First-principles data

hydroxylated monoclinic ZrO2(-111), with 4.5 bridging OH per nm², C atom (in C11H19O2; bonded to 4 C; one of 2 alike) of reacted 2,2,6,6-tetramethyl-3,5-heptanedione (enol) (split into C11H19O2 (on Zr) and H (on O)), coverage 0.56 per nm² by r²SCAN ΔSCF on r²SCAN+rVV10 geometries (remark: its lab check passed, but had no case like this; other products may be lower) => E_B(C 1s) (adsorbate-free surface E_vac = 0, calibrated to one experimental line) 290.15 eV
Al3Ru2 (space group I4/mmm, no. 139), K_Al defect, energetically preferred site among the inequivalent ones by r²SCAN => net Bader charge of potassium 0.42 e, μ(K) 0 Bohr magnetons, V_rel 12.2 Å³, shortest K-Ru interatomic distance 2.73 Å, shortest K-Al interatomic distance 2.74 Å
reaction Pt(MeCp)(CH2)(CH3)2* → Pt(MeCp)(CH3)2* + CH2* on Si-terminated PtSi(011) (axes b < a < c) by rev-vdW-DF2 => ν_imag of the transition state (magnitude, slab frozen) 100 cm^-1, Bader charge on the adsorbate in the transition state (net) -1.74 e
product complex of the gas-phase protolysis Ti(N(CH3)2)2Cl2 + HI → Ti(N(CH3)2)Cl2I + HN(CH3)2, singlet state by PW6B95-D3(BJ)//ωB97X-D3(BJ) (remark: not checked against measurements) => ΔH(298 K) relative to separated reactants -115.7 kJ mol⁻¹
clean W(110) + 1.2 H/nm², recoil ejection of WH from the surface, 10.74 eV outward recoil normal to the surface applied to all of WH including shared ligands, one trajectory, 10 W-W and 2 H-W bonds to the surface, W 1.10 Å below the highest atom, A = 0.85 nm², T = 0 K, fragment tracked as kicked atoms plus retained ligands, lost pieces excluded by r²SCAN molecular dynamics => kinetic energy of the departing fragment along the surface normal at t = 177.79 fs 0.81 eV, kinetic energy of the departing fragment along the surface normal at t = 239.74 fs 0.44 eV, kinetic energy of the departing fragment along the surface normal at t = 317.54 fs 0.29 eV
amorphous In-Zn-O with In:Zn = 1:2, Zn atom (bonded to 4 O; 3.44 Å from the defect) at an O vacancy with one H 2.4 Å away (charge -1; as H on metal; the missing O was bonded to 2 In and 2 Zn; the metals nearest to the vacant site are In at 1.8 Å, Zn at 2.2 Å, In at 2.4 Å, Zn at 2.4 Å and Zn at 3.5 Å) by HSE06 on r²SCAN geometries (remark: such values missed their lab check; a learned potential made the glass; it may ionize in a larger cell; metals trap two of the electrons, and in HSE06 such forms are almost never as stable as charge +1) => electric quadrupole interaction constant C_Q(⁶⁷Zn) 16.2 MHz
amorphous SiO2 with 4.1 OH per nm², those unreacted O-H bonds that were held in place (4 per cell) around the step O-H* + SiCl4 → O-SiCl3* + HCl, 1.5 nm² cell by finite-field PBEsol (remark: not checked against measurements; one small patch, and a learned potential made the glass; another conformer than in r2SCAN+rVV10; each bond is taken as a local mode) => combined infrared band strength of their stretches prior to the step, for polarisation normal to the surface 33 km/mol
H2O on (CH3)3CN-precovered Mo(321) (3.0 (CH3)3CN/nm²), in-plane cell area 1.67 nm² by optB88-vdW//rev-vdW-DF2 (remark: the same calculation in rev-vdW-DF2 missed its lab check on clean surfaces; the layer rearranges into a lower form than its reference; the search may have missed a lower arrangement of the layer; the clean surface's cell may differ in width) => adsorption energy penalty vs. the clean surface (positive = weaker binding) 0.06 eV
amorphous Ga-Zn oxide (Ga:Zn = 2:1), Zn atom (bonded to 4 O; 3.54 Å from the defect) at an O vacancy (charge +2; the missing O was bonded to 2 Ga and 1 Zn; nearest metals Ga at 2.3 Å, Zn at 2.3 Å, Ga at 2.4 Å, Ga at 3.1 Å and Ga at 3.4 Å) by r²SCAN (remark: not checked against measurements; a learned potential made the glass; without the cell's charged background, about 0.2 eV higher per unit of positive charge; with the core hole its sign may differ) => initial-state ΔBE(Zn 1s) vs. the Zn mean in the defect-free film 0.01 eV, initial-state Zn 1s core-level binding energy shift relative to the same atom in the defect-free structure 0.17 eV
homogeneous gas-phase protolytic reaction between Si(OCH3)4 and HCOOH producing Si(OCH3)3(OCHO) and CH3OH by ωB97X-D3(BJ) => ΔS_rxn at 298 K and 1 bar 5.0 J/(mol K), zero-point energy correction to the reaction enthalpy -1.4 kJ mol⁻¹
substitutional N on the O site in amorphous In-Ga-O (In:Ga = 1:5), at the oxygen site bound to gallium at 1.86 and 1.89 Å and to indium at 2.08 Å before defect formation by HSE06 (relaxed in HSE06) (remark: a learned potential made the glass; not checked against measurements, and a related check on crystals missed; one site in one model) => (0/-) level's depth below the conduction band minimum 1.07 eV, (0/-) level relative to the valence band maximum 2.21 eV
a-InGaZnO (In:Ga:Zn = 5:1:6), O atom (bonded to 1 Ga and 2 Zn; 3.37 Å from the defect) at an O vacancy (charge +2; the missing O was bonded to 1 In and 3 Zn; nearest metals Zn at 2.2 Å, In at 2.3 Å, Zn at 2.3 Å, Zn at 2.9 Å and Zn at 3.7 Å) by r²SCAN (remark: not checked against measurements; a learned potential made the glass; includes a lasting rearrangement of the glass; without the cell's charged background, about 0.2 eV higher per unit of positive charge; with the core hole its sign may differ) => initial-state ΔBE(O 1s) vs. the O mean in the defect-free film 0.20 eV, initial-state O 1s core-level binding energy shift relative to the same atom in the defect-free structure 0.49 eV
zinc-blende CdTe (space group F-43m, no. 216), H_i-V_Cd, charge -1, atom: Te with 3 Cd at 2.78 to 2.79 Å, 2.6 Å from the defect by r²SCAN ΔSCF (remark: such values missed their lab check, which had only other elements) => binding-energy shift of the Te 3d photoemission peak from its position in the defect-free material -0.70 eV, initial-state contribution to the Te 3d core-level shift relative to the perfect crystal -0.72 eV, final-state relaxation contribution to the Te 3d BE shift from the perfect-lattice value 0.02 eV
H3O⁺-assisted hydrolysis of InF2(H2O)–OIn(OH)2(H2O) (a cluster mimicking In2O3) at the In–O bond in water, hydrolysis reaction, 3 additional explicit waters, etchant concentration 1 mol/L by ωB97M-V/SMD//B3LYP-D4 (remark: this method missed its lab check; the metal has fewer neighbors than in many solids, so may react far more easily than its film; the metal may hold too few waters; ωB97M-V's barriers on metals are below measured ones; forms with a further bridge, which can be much lower, were left out) => electronic part (gas phase) of the Gibbs activation barrier at 25 °C 55.7 kJ mol⁻¹, contribution of implicit solvation to the free energy of activation at 25 °C -8.8 kJ mol⁻¹, ZPE contribution to ΔG‡ at 25 °C -0.4 kJ mol⁻¹, thermal contribution to the activation enthalpy (excluding zero-point energy) at 25 °C -3.2 kJ mol⁻¹, entropic component of the activation free energy (−TΔS, 25 °C) 6.0 kJ mol⁻¹
4H-SiC, Cl_C-As_Si, hexagonal (h) Si site and quasicubic (k) C site, spin moment 0 μB (q = +2) and 1 μB (q = +1), metastable at q = +1 by DD-r²SCAN (remark: other motions may carry the capture; the carrier moves to other atoms on the way, and a lower barrier may exist; such barriers missed their lab check, and real ones can be far lower) => Marcus activation energy for electron capture by the defect in charge state +2 0.06 eV
amorphous GeS2, one CH4 molecule, at one cell's bottleneck, centred 2.38 Å from the nearest atom of the undisturbed glass, closest contact H to S 2.37 Å, at the transition state by r²SCAN+rVV10 (remark: a learned potential made the glass; the top is approximate, as no saddle converged) => 13th highest harmonic frequency of the guest (host atoms fixed) 180 cm^-1, 14th highest harmonic frequency of the guest (host atoms fixed) 150 cm^-1